GGA-PBEsol run on CuPt2(0001) slab (R-3m), 13.2 Å thick layer finished: density of states N(E) averaged over approximately EF ± 0.2 eV = 1.023 states/eV per atom
EAM (force field) run on Al2CoNi2(0001) slab (R-3m), 9.7 Å thick layer finished: specific surface energy = 1.53 J m⁻²
PBEsol+DMFT run on ordered W0.75Mo0.25N (Pmn21) finished: computed Eg = 0.00 eV
HSE run on Cl2MoO2, O-site F (site 2 of 2) in a sheet, 1-in-8 replacement finished: valence band maximum below the vacuum level = 7.18 eV
BEEF-vdW run on LaPd2Al2 (P4/nmm), neutral La-on-Al antisite (4-fold site), 30-atom cell finished: density of states N(E) averaged over approximately EF ± 0.4 eV = 0.714 states/eV per atom
GGA-PBEsol run on Ca2InPd2 (C2/c) finished: Debye temperature from elastic constants = 248.0 K
MACE-MPA-0 (machine-learned potential) run on Sc4Ti2Zn7 (R3m) finished: shear modulus (VRH average) = 36.15 GPa, VRH Young's modulus = 93.96 GPa, highest Γ-point phonon frequency of the simulation cell = 197.8 1/cm, mixing enthalpy with respect to R-3m Sc6Zn7 and R-3m Ti6Zn7 = 41.41 meV atom⁻¹, νH = 0.300, longitudinal wave velocity of the polycrystalline aggregate = 4.834 km s⁻¹
DD-r2SCANH run on BaAl4Se7 (Pc), neutral Se interstitial, 24-atom cell finished: computed largest spacing between adjacent energy levels near the Fermi level = 3.101 eV, computed energy of the lowest unoccupied state relative to the highest occupied state = 3.101 eV